## (010)-oriented Li5NBr2 surface [Immm, #71], 12.0 Å film
HSE06 results
electron affinity (EA): 1.59 eV

## (001)-oriented YSeO3F surface [P21/c, #14], 3.5 Å film
LDA results
electron affinity (EA): 2.91 eV

## SnGeO3 [P21/c, #14], atomically thin sheet, 1 layer
rVV10 results
electron affinity (EA): 3.93 eV

## (11-20)-oriented Mo2VTiN4 surface [P-6m2, #187], 5.6 Å film
HSE12 results
remark: doubtful
electron affinity (EA): 3.68 eV